DFT results

[HSE06] gallium antimonide (10-11) (R-3m, rhombohedral), 11.1-Å-thick slab: calculated band gap = 0.00 eV; vs experiment: bulk GaSb (phase not stated): band gap = 0.7 eV (single crystal, 298 K, E0 transition, optical measurement)
[HSE06] MgV2Rh3 (P4/mmm, tetragonal): calculated band gap = 0.00 eV
[r2SCAN] LaGa2Ge2 (11-20) (P-3m1, trigonal), 6.6-Å-thick slab: calculated band gap = 0.00 eV
[HISS] Sc2ZnGa (Fm-3m), (110) surface, 9.3 Å film: calculated band gap = 0.00 eV
[HSEsol] LaIrZn (11-20) (P-6m2, hexagonal), 8.6-Å-thick slab: calculated band gap = 0.00 eV
[optPBE-vdW] MgTi2Ir2, slab model of the (101) surface, thickness t ≈ 11 Å (ordered-cell indices): calculated band gap = 0.00 eV
[LDA] AgAl3 (100) (P4/nmm, tetragonal), 8.6-Å-thick slab: calculated band gap = 0.00 eV
[r2SCAN+rVV10] La3Ni2N3P2 (I4/mmm), (100) surface, 7.5 Å film: calculated band gap = 0.00 eV
[r2SCAN+rVV10] Sc5Co4Pd (P4/mmm), (110) surface, 4.3 Å film: calculated band gap = 0.00 eV
[rev-vdW-DF2] Sc2CS (11-20) (P63/mmc, hexagonal), 3.4-Å-thick slab: calculated band gap = 1.38 eV
[HSE06] V4N3 (I4/mmm, tetragonal): calculated band gap = 0.00 eV
[optB86b-vdW] Sc3CoAg2 (Cmmm): calculated band gap = 0.00 eV
[PBEsol] Ir2ZnGa (110) (P4/mmm, tetragonal), 6.4-Å-thick slab: calculated band gap = 0.00 eV
[HSE06] PtPdTe2Se2 (010) (P21/c, monoclinic), 16.3-Å-thick slab: calculated band gap = 0.00 eV
[PBEsol] ScAgSe2 (P212121), (010) surface, 9.8 Å film: calculated band gap = 1.09 eV
[r2SCAN] Y2ScGe2 (100) (P4/mbm, tetragonal), 7.3-Å-thick slab: calculated band gap = 0.00 eV